MS0 gives tetragonal Cu1 Ni1 Zr4 (P4/mcc) (remark: doubtful: it includes the strain energy of another functional's geometry) a formation energy per atom of -0.25 eV per atom.
SCAN+rVV10 predicts that tetragonal Al2 Cu1 Li1 Se4 (I-42m) (remark: doubtful) has a m<sub>h</sub>* (harmonic average over directions) of 0.745 m_0.
OFR2 predicts that 1T-TiSe2 (P-3m1) has a density of states N(E) averaged over approximately E<sub>F</sub> ± 0.4 eV of 0.304 states/eV per atom.
MACE-MPA-0+D3(BJ) (machine-learned potential) predicts that Sb substituting for Sn (next to 5 Se and 1 Te) in Sn2Se3Te (Pm) (1 in 8) has a substitution energy E<sub>sub</sub> of 0.50 eV.
PBEsol+DMFT predicts that monoclinic Co4 Fe1 Ni8 (C2/m) has a maximum long-time d-shell magnetic moment in the paramagnetic phase of 2.220 μB and a largest equal-time local magnetic moment of any d shell of 2.571 μB.
PET-MAD-S 1.6+D3(BJ) (machine-learned potential) predicts that Zn2SeTe (I-42d) has an arithmetic mean of the Voigt and Reuss shear moduli of 26.98 GPa, a VRH Young's modulus of 69.60 GPa, a stiffness matrix element C11 of 78.02 GPa, a stiffness matrix element C12 of 43.60 GPa, a stiffness matrix element C13 of 43.84 GPa and a stiffness matrix element C33 of 78.52 GPa.
r2SCAN meta-GGA predicts that a (010) slab of orthorhombic Al2 Ni1 Pd6 (Fmmm) (film 10.3 angstroms in thickness) has a mean nearest-neighbour distance of 2.525 Å, a distance between the top and bottom atomic planes of the slab of 8.465 Å and a minimum atomic pair distance r<sub>min</sub> of 2.494 Å.
r2SCAN meta-GGA predicts that tetragonal B4 Mg11 Mn1 N12 (I4/mmm) (dopant pair: middle) has a theoretical largest eigenvalue gap in the neighborhood of the Fermi level of 0.690 eV and a theoretical HOMO-LUMO gap of 0.690 eV.